Formula & Symmetry & Theory & Remark & Formation enthalpy [eV per atom] & lab value \\
\hline
Ga1 In1 O3 & R3m, no. 160 & r²SCAN & doubtful: it includes the strain energy of another functional's geometry & -1.62 & - \\
Co3 Fe2 Ni3 & Pmmm, no. 47 & GGA-PBEsol & doubtful: it includes the strain energy of another functional's geometry & -0.03 & - \\
Al1 Cd1 & Fd-3m, no. 227 & rSCAN & doubtful: it includes the strain energy of another functional's geometry & 0.26 & - \\
51R-silicon carbide & R3m, no. 160 & BLYP & doubtful: it includes the strain energy of another functional's geometry & -0.28 & SiC (cubic, F-43m): formation enthalpy = -65 kJ/mol \\
ordered Si$_{1.5}$Ge$_{0.5}$C & P3m1, no. 156 & GGA-PBE & - & 0.20 & - \\
thallium bismuth telluride & R-3m, no. 166 & GGA-PBEsol & doubtful: it includes the strain energy of another functional's geometry & -0.24 & - \\
As1 Bi1 Ge1 Te4 & I-4m2, no. 119 & GGA-PBEsol & - & 0.03 & - \\
CsKAgSbCl6 & F-43m & optB88-vdW & doubtful: it includes the strain energy of another functional's geometry & -1.59 & - \\